Relaxed structures from a DFT study of the aqueous cleavage of the Si-O bond of Si(C2H5)(OH)2-OSiH3 (a cluster model of a low-k film or a silane's monolayer) by H3PO4; 3 further explicit waters

They can include metastable forms and fragments. Learned potentials proposed many of the starting structures.

The products' complex (2 C, 19 H, 10 O, 1 P and 2 Si atoms, singlet), relaxed in B3LYP-D4 in a continuum of water:
34
pbc="F F F"
C 1.838 -1.789 0.426
C 0.643 -1.382 1.305
Si -0.835 -0.781 0.378
O -1.561 -1.941 -0.522
O -1.992 -0.096 1.308
O -1.118 2.424 1.888
Si 0.262 2.759 2.745
O -1.001 2.817 -0.717
P -0.592 1.656 -1.554
O -1.678 1.294 -2.611
O 0.719 1.904 -2.377
O -0.294 0.372 -0.708
O -0.759 -4.469 -0.309
O -1.886 -1.202 -3.148
O 2.803 2.356 -0.88
H 2.208 -0.936 -0.164
H 1.568 -2.588 -0.282
H 2.675 -2.158 1.04
H 0.315 -2.23 1.933
H 0.939 -0.585 2.01
H -1.263 -2.891 -0.427
H -1.776 0.798 1.67
H 0.114 2.093 4.059
H 1.456 2.228 2.038
H 0.431 4.221 2.935
H -1.113 2.658 0.915
H -2.771 -1.43 -3.474
H 1.537 2.111 -1.812
H -1.116 -4.9 0.484
H 0.204 -4.49 -0.185
H -1.76 0.305 -2.887
H -1.831 -1.586 -2.238
H 2.559 2.172 0.043
H 3.076 3.288 -0.883
